DFT (r2SCAN) run on C36 ThMg₂ finished: reflectance (450 nm) = 75 %, reflectance (550 nm) = 76 %, reflectance (633 nm) = 74 %, reflectance (650 nm) = 74 %
DFT (r2SCAN) run on Co2Pd4As3 (Amm2) finished: nearest neighbours (Co–As) = 2.30 Å, nearest neighbours (Pd–As) = 2.44 Å